Simulation summary

According to r2SCAN+rVV10, non-crystalline (Hf<sub>0.69</sub>Si<sub>0.31</sub>)O<sub>2</sub> (remark: a learned potential made the glass) has a density ρ of 7.110 g/cm³, an elastic modulus of 116 GPa, an avg. CN of cations of 5.57, an avg. bond length of 1.994 Å and a formation energy relative to the pure elements of -3.46 eV/atom.

According to r2SCAN+rVV10, non-crystalline aluminum silicon oxide (Al<sub>0.52</sub>Si<sub>0.48</sub>O<sub>1.74</sub>) (remark: a learned potential made the glass) has a density ρ of 2.641 g/cm³, an elastic modulus of 93.6 GPa, an avg. CN of cations of 4.18, an avg. bond length of 1.717 Å and a formation energy relative to the pure elements of -3.04 eV/atom.